DFT results

Crystal	Symmetry	Theory	Enthalpy of formation [eV atom⁻¹]	observed
rhombohedral Bi₂SeCl	R3̄m, no. 166	r2SCAN+rVV10	-0.57	-
K3Bi3TiS8	R-3m	r2SCAN+rVV10	-1.04	-
Nb2PtS6	C2/m	r2SCAN+rVV10	-0.98	-
hexagonal IrMo₃Zr₂	P6₃/mmc, no. 194	r2SCAN	-0.36	-
Sr2Au4Ge3As	P-4m2	r2SCAN	-0.52	-
Sc3Ru2Cu	P4/mmm	r2SCAN	-0.53	-
orthorhombic Bi₂InNaCs₂	Ibam, no. 72	r2SCAN+rVV10	-0.57	-
rhombohedral Rh₁₀BP₄	R3̄m, no. 166	r2SCAN	-0.70	-
rhombohedral PuThP₂	R3̄m, no. 166	r2SCAN	-1.68	-
monoclinic Sn₂CaGeTe₄	P2/m, no. 10	r2SCAN+rVV10	-0.58	-
orthorhombic Cu₃BiS₃	P2₁2₁2₁, no. 19	r2SCAN	-0.29	formation enthalpy = -209.9 kJ/mol (298 K, EMF)
La2Pd3CuZn4	P-4m2	r2SCAN	-0.56	-
tetragonal Sn₂Au₂Sr	I4/mmm, no. 139	r2SCAN	-0.55	-
orthorhombic BiOF (bismuth oxyfluoride)	Pnma, no. 62	r2SCAN+rVV10	-2.00	-
orthorhombic GaScCs₂Te₄	Fddd, no. 70	r2SCAN+rVV10	-1.12	-
rhombohedral YbCaAsCl	R3m, no. 160	r2SCAN+rVV10	-1.92	-